First-principles data

Compound & Space group & Theory & Volume per atom [Å3/atom] \\
\hline
Ti$_{3}$WSi$_{8}$ & Amm2 & r2SCAN & 14.1 \\
AlIn$_{5}$N$_{6}$ & Cm & PBE & 15.0 \\